compound & symmetry & system & functional & result & experiment \\
\hline
Na2SeO4 (010) surface & Fddd & 5.2 Å thick film & r2SCAN & electron affinity 2.69 eV & - \\
t-ZrO2 (100) surface & - & 9.0 Å thick film & PBE+D2 & electron affinity 2.08 eV & ZrO2 (phase not stated): electron affinity 2.4 eV \\
SnGeN2 (010) surface & Ima2 & 11.7 Å thick film & PBE & IP 4.44 eV & - \\
GeSiO4 (110) surface & I41md & 4.3 Å thick film & LDA & electron affinity 5.87 eV & - \\